DFT results

We ran BEEF-vdW on a neutral Ga vacancy (5-fold site) in La2Pd4Ga3Si [C222] (30-atom cell, from the pure elements) (remark: doubtful: it includes the strain energy of another functional's geometry) and found that its E_form is 1.38 eV.
When intermetallic Zr2NbIn [#123] is calculated with GGA-PBEsol, the enthalpy of formation is -0.20 eV per atom.
We ran HSE06 hybrid DFT on the (010) surface plane of magnesium cadmium sulfide (Mg5CdS6) [#12] (16.6-Å-thick slab) and found that its valence band maximum below the vacuum level is 5.49 eV.
When Te_B in hexagonal B2Hf (1 of 16 replaced) is calculated with HSE06 hybrid DFT, the DOS within ~0.4 eV of EF is 0.229 states/eV per atom.
When the (110) surface of Sr4O3F2 [C2/m] (10.2 Å film) is calculated with HSE06 hybrid DFT, the conduction band minimum below the vacuum level is 1.37 eV.
We ran r2SCAN meta-GGA on Zr_Hf in a sheet of hafnium sulfide (HfS2) (1 of 16 replaced) and found that its conduction band minimum below the vacuum level is 5.07 eV.
When Al4As3InSb2 [#5] is calculated with PET-OMat-S (machine-learned potential), the cell volume per atom is 27.1 Å3/atom.
When Pt substituting for Cu in Nb3Mo3CuAl [R3] (1 in 4) is calculated with PET-MAD-S 1.6 (machine-learned potential), the ΔE_sub is -1.94 eV.
We ran HISS on N_i⁰ in titanium niobium carbide (TiNb3C3) [#160] (28-atom supercell) and found that its DOS within ~0.4 eV of EF is 0.236 states/eV per atom.
We ran HSE06 hybrid DFT on the (001) surface of rock-salt ScAs [Fm-3m] (13.5 Å film) (remark: doubtful: it includes the strain energy of another functional's geometry) and found that its surface energy per unit area is 0.71 J/m2.
We ran HISS on intermetallic CoCu3Al6 [#156] and found that its theoretical band gap Eg is 0.00 eV.
When Rh_Mg⁰ in intermetallic MgTiRh4Zn2 [#123] (vs. pure elements, 32 atoms/cell) is calculated with HSE06 hybrid DFT (remark: doubtful: it includes the strain energy of another functional's geometry), the E_form is 2.08 eV.
We ran GGA-PBEsol on Al substituting for Pb in ErAuPb [F-43m] (1 in 8) and found that its spin polarization P close to the Fermi level is -77.54 %, its total spin magnetic moment of the cell is 21.32 μB and its largest on-site spin moment is 2.565 μB.
When V_F⁰ in durangite (AlAsFNaO4) (32-atom supercell) is calculated with r2SCAN meta-GGA, the maximum host-atom displacement is 0.049 Å.
We ran BLYP on the (100) surface plane of intermetallic WPtAu [#129] (6.9-Å-thick slab) and found that its E_vac − EF is 4.55 eV.
We ran r2SCAN meta-GGA on Ir_Ni⁰ in intermetallic Ir2RhNiAl4 [#99] (32-atom supercell) and found that its DOS within ~0.4 eV of EF is 0.289 states/eV per atom.